Simulation summary

## splitting of CHNC* into co-products CH* and CN* on the (101̄1) face of ruthenium
rev-vdW-DF2 results
remark: this method missed its lab check
forward activation barrier from the adsorbed reactant: 0.33 eV